Simulation summary

compound & space group & system & method & remark & result \\
\hline
AlGa2NAs2 & Imm2 & +2.25% uniaxial strain along [100] & HSE06 & - & theoretical direct band gap 0.483 eV \\
Fe4Al3GaGe4 & I4mm & - & PET-OMat-S (machine-learned potential) & - & lowest Γ-point phonon frequency excluding acoustic modes (imaginary reported as negative) 121.0 cm-1 \\
As3 In4 N1 & P3m1, #156 & at 4.5 GPa & GGA-PBEsol & - & volume 23.3 Å³ per atom \\
Cr1 Cu3 Se1 Te3 & R3m, #160 & - & r²SCAN & - & volume 25.0 Å³ per atom \\
O6 Pt1 Sr2 Te1 & C2/m, #12 & - & TASK & - & harmonic mean of the directional hole effective masses 2.845 m_0 \\
As1 In1 O4 & I4$_1$/a, #88 & - & GGA-PBEsol & - & VRH shear modulus G 51.23 GPa; VRH-averaged elastic modulus E 138.7 GPa; elastic modulus C$_{11}$ 295.7 GPa; elastic modulus C$_{12}$ 142.0 GPa; elastic modulus C$_{13}$ 111.8 GPa \\
Al4 Ta1 Ti3 & C2/m, #12 & - & HSE06 & - & formation energy -0.42 eV atom⁻¹ \\
ordered GaP$_{0.4}$As$_{0.2}$Sb$_{0.4}$ & I$\bar{4}$m2, #119 & - & HSE06 & - & electron band mass 0.08 m_0 \\
Al2 Bi2 Ca1 & R$\bar{3}$m, #166 & - & r²SCAN & without LO-TO splitting & highest-frequency Γ mode without LO–TO splitting 401 cm-1 \\
Cd3ZnS3Te & P3m1 & - & BEEF-vdW & without LO-TO splitting & highest-frequency Γ mode without LO–TO splitting 299 cm-1 \\
ordered In$_{0.2}$Al$_{0.8}$Sb$_{0.8}$P$_{0.2}$ & Cm, #8 & - & GGA-PBEsol & - & formation energy -0.16 eV atom⁻¹ \\
As2 Ga3 In3 P2 Sb2 & Cm, #8 & - & r²SCAN & - & average distance from P to its 4 nearest neighbors 2.504 Å; average distance from As to its 4 nearest neighbors 2.542 Å \\
gittinsite (CaZrSi$_2$O$_7$) & - & - & GGA-PBEsol & - & formation energy -3.16 eV atom⁻¹ \\
VPbO2 & R-3m & -2% uniaxial strain along [11-20] & PBEsol+SOC & - & net spin moment 0.44 μB per atom \\
ordered TiS$_{0.5}$Se$_{0.5}$Te & P3m1, #156 & - & r2SCAN+D3(BJ) & without LO-TO splitting & highest-frequency Γ mode without LO–TO splitting 351 cm-1 \\
Cs1 F6 H1 Hf1 & P1, #1 & - & GGA-PBEsol & - & formation energy -3.12 eV atom⁻¹ \\
Ba1 Ca1 Mg1 & I4mm, #107 & on the lattice of BaCaZn & rMS-RPBEl & - & DOS near E$_F$ (about ±0.2 eV) 1.108 states/eV per atom; Fermi-surface average of v$_F$ 3.219 10⁵ m/s \\
Mg2CdO3 & P-3m1 & at 6 GPa & vdW-DF3-opt1 & - & theoretical direct band gap 2.421 eV \\
ScMnRhPt & F-43m & - & r²SCAN & - & net spin moment 1.22 μB per atom \\
ordered Mg$_{0.6}$Zn$_{0.4}$O & R$\bar{3}$m, #166 & +0.8% biaxial strain in the (0001) plane & HSE06 & - & theoretical direct band gap 4.639 eV \\
Ba1 Pt1 Sn3 & I4mm, #107 & - & HSE12s & - & volume 26.8 Å³ per atom \\
La1 Ni1 Pt1 & Imma, #74 & - & BLYP & doubtful: it includes the strain energy of another functional's geometry & formation energy -0.73 eV atom⁻¹ \\
ordered Mg$_{0.5}$Cd$_{0.5}$S$_{0.5}$Te$_{0.5}$ & R3m, #160 & +1% biaxial strain in the (0001) plane & DD-r2SCANH & - & theoretical direct band gap 2.118 eV \\
Ag1 In1 Mn1 S3 & P1, #1 & +2% biaxial strain in the (001) plane, other dimensions held & Hartree-Fock & - & net spin moment 0.00 μB per atom \\
Al1 Cu1 Ir2 & P4mm, #99 & - & MS-B86bl & - & theoretical band gap 0.00 eV \\
LiSc2NbO6 & R3 & - & GGA-PBEsol & - & ε$_s$ 21.0 \\
Ba3 O1 S1 Se3 Si1 & Cm, #8 & - & LDA & - & energy relative to the composition-weighted average of Ba$_3$SiS$_4$O and Ba$_3$SiSe$_4$O in their R3m forms -4.076 meV per atom \\
Ti2W7 & P-3m1 & - & r²SCAN & - & volume 15.8 Å³ per atom \\
Ta2CoNi3 & R-3m & - & LDA & - & DOS near E$_F$ (about ±0.4 eV) 1.210 states/eV per atom \\
Ag1 Li1 Rh4 & Pmmm, #47 & +1.2% shear strain between [010] and [001] & HSE06 & - & DOS near E$_F$ (about ±0.2 eV) 0.653 states/eV per atom; E(ε) − E(0) 0.593 meV per atom; shear component of the stress tensor 1.127 GPa \\
ordered Ga$_{0.25}$Al$_{0.75}$P$_{0.25}$Sb$_{0.75}$ & Pm, #6 & - & r²SCAN & without LO-TO splitting & highest-frequency Γ mode without LO–TO splitting 393 cm-1 \\
Ge1 V1 Zr1 & P4/nmm, #129 & - & HSE12 & - & DOS near E$_F$ (about ±0.4 eV) 0.309 states/eV per atom \\